Simulation summary

clean (0001) facet of Ru, reaction Ru(tmm)(CO)3 → Ru(tmm)(CO)3* (between the inhibitors; Ru(tmm)(CO)3 = tricarbonyl(trimethylenemethane)ruthenium) at a full inhibitor layer of butylamine (bound by BuNH2 → C4H10N* + ½ H2; 2.5 per nm²), 1.57 nm² cell, gas at 10 Pa; transition-state theory on r2SCAN+rVV10 (remark: not checked against measurements; from a constrained structure, not a true saddle; the inhibitors move aside, over an unknown barrier; the top may be a constrained point on the way into the layer; with estimated vibrations); log10 of the net rate per site in s⁻¹, ignoring competing reactions (150 °C): -4.2; log10 of the net rate per site in s⁻¹, ignoring competing reactions (250 °C): -3.6; log10 of the net rate per site in s⁻¹, ignoring competing reactions (350 °C): -3.1
β-Si3N4(0001) with 6.0 OH and 6.0 NH per nm², reaction O-H* + MoO2Br2 → O-MoOBr2(OH)*, 1.50 nm² cell, gas at 10 Pa; transition-state theory on rev-vdW-DF2//r2SCAN+rVV10 (remark: this method missed its lab check on sticking probabilities; a lower path may exist; the product can fall back, so it assumes a further step that takes 1 s; the slab has a lower form; with estimated vibrations); log10 of the net rate per site in s⁻¹, ignoring competing reactions (150 °C): -8.6; log10 of the net rate per site in s⁻¹, ignoring competing reactions (250 °C): -9.5; log10 of the net rate per site in s⁻¹, ignoring competing reactions (350 °C): -10.2; log10 of the net rate per site in s⁻¹, ignoring competing reactions (450 °C): -10.6
methylated a-SiO2 representing SiOCH, with surface densities of 2.8 nm⁻² for Si-CH3 and 1.4 nm⁻² for OH, reaction C-H* + RuO4 → C-(RuO4·H)* at a full inhibitor layer of HCOOH (bound by HCOOH + OH* → CHO2* + H2O; 1.4 per nm²), 1.45 nm² cell, gas at 10 Pa; transition-state theory on r2SCAN+rVV10 (remark: not checked against measurements; one patch of a glass that a learned potential made; the slab may have a lower form; with estimated vibrations); log10 of the net rate per site in s⁻¹, ignoring competing reactions (150 °C): -9.3; log10 of the net rate per site in s⁻¹, ignoring competing reactions (250 °C): -7.5; log10 of the net rate per site in s⁻¹, ignoring competing reactions (350 °C): -6.3
amorphous Al2O3 with 7.2 OH per nm², reaction O-[C3H9Si]* + MoOF4 → O-MoOF3* + [C3H9Si]F at a full inhibitor layer of (dimethylamino)trimethylsilane (bound by SiMe3(NMe2) + H* → SiC3H9* + C2H7N; 2.7 per nm²), less one molecule per cell,, 1.11 nm² cell, gas at 10 Pa; transition-state theory on optB88-vdW//r2SCAN+rVV10 (remark: not checked against measurements; an unconfirmed saddle; one patch of a glass that a learned potential made; the slab has a lower form; with estimated vibrations); log10 of the net rate per site in s⁻¹, ignoring competing reactions (250 °C): 2.3; log10 of the net rate per site in s⁻¹, ignoring competing reactions (400 °C): 2.0; log10 of the net rate per site in s⁻¹, ignoring competing reactions (550 °C): 1.5
clean (110) facet of W, reaction [C8H20NSi]* + Hf(NMe2)4 → NMe2* + [C8H20NSi]Hf(NMe2)3* (Hf(NMe2)4 = tetrakis(dimethylamido)hafnium) at a full inhibitor layer of butyl(dimethylamino)dimethylsilane (bound by SiMe2(nBu)(NMe2) → SiC8H20N* + ½ H2; 2.0 per nm²), less one molecule per cell,, 1.48 nm² cell, gas at 10 Pa; transition-state theory on r2SCAN+rVV10 (remark: not checked against measurements; an unconfirmed saddle; with estimated vibrations); log10 of the net rate per site in s⁻¹, ignoring competing reactions (150 °C): -20.0; log10 of the net rate per site in s⁻¹, ignoring competing reactions (250 °C): -17.5; log10 of the net rate per site in s⁻¹, ignoring competing reactions (350 °C): -16.0
a-HfO2 with a surface OH coverage of 6.7 per nm², reaction O-H* + Hf(NMe2)4 → O-Hf(NMe2)3* + HNMe2 (Hf(NMe2)4 = tetrakis(dimethylamido)hafnium) at a full inhibitor layer of butanethiol (bound by BuSH + OH* → C4H9S* + H2O; 3.3 per nm²), less one molecule per cell,, 1.19 nm² cell, gas at 10 Pa; transition-state theory on ωB97M-V//r2SCAN+rVV10 (remark: not checked against measurements; an unconfirmed saddle; one patch of a glass that a learned potential made; the separated products may be too high; with estimated vibrations); log10 of the net rate per site in s⁻¹, ignoring competing reactions (150 °C): 4.1; log10 of the net rate per site in s⁻¹, ignoring competing reactions (250 °C): 4.1; log10 of the net rate per site in s⁻¹, ignoring competing reactions (350 °C): 3.9
bare TiN(100), reaction Ru(chd)(CO)3 → C9H7O3Ru* + H* (by C-H scission, on the surface's metal atoms; Ru(chd)(CO)3 = tricarbonyl(1,3-cyclohexadiene)ruthenium) at a full inhibitor layer of butylphosphonic acid (bound by BuPO3H2 → PC4H10O3* + ½ H2; 5.6 per nm²), less one molecule per cell,, 1.78 nm² cell, gas at 10 Pa; transition-state theory on optB88-vdW//r2SCAN+rVV10 (remark: not checked against measurements; from a constrained structure, not a true saddle; the final products' energy is unknown; with estimated vibrations); log10 of the net rate per site in s⁻¹, ignoring competing reactions (150 °C): -36.8; log10 of the net rate per site in s⁻¹, ignoring competing reactions (250 °C): -30.2; log10 of the net rate per site in s⁻¹, ignoring competing reactions (350 °C): -25.6
clean (111) facet of Cu, reaction [C4H9S]* + SiH3(NiPr2) → NiPr2* + [C4H9S]SiH3 (SiH3(NiPr2) = (diisopropylamino)silane) at a full inhibitor layer of butanethiol (bound by BuSH → C4H9S* + ½ H2; 6.1 per nm²), 1.48 nm² cell, gas at 10 Pa; transition-state theory on optB88-vdW//r2SCAN+rVV10 (remark: not checked against measurements; a surface atom is drawn up, over an unknown barrier; an inhibitor lifts off the surface, over an unknown barrier; from a constrained structure, not a true saddle; the final products' energy is unknown; with estimated vibrations); log10 of the net rate per site in s⁻¹, ignoring competing reactions (150 °C): -33.5; log10 of the net rate per site in s⁻¹, ignoring competing reactions (250 °C): -27.4; log10 of the net rate per site in s⁻¹, ignoring competing reactions (350 °C): -23.2
bare Mo(110), reaction C2H5S* → C2H4 + SH* at a full inhibitor layer of ethanethiol (bound by EtSH → C2H5S* + ½ H2; 5.9 per nm²), 1.54 nm² cell; transition-state theory on rev-vdW-DF2//r2SCAN+rVV10 (remark: r2SCAN+rVV10 missed its lab check on layers' densities and losses; the loss may only thin the layer; with estimated vibrations); log10 of the net rate per site in s⁻¹, ignoring competing reactions (150 °C): -1.5; log10 of the net rate per site in s⁻¹, ignoring competing reactions (250 °C): 1.3; log10 of the net rate per site in s⁻¹, ignoring competing reactions (350 °C): 3.2; log10 of the net rate per site in s⁻¹, ignoring competing reactions (450 °C): 4.6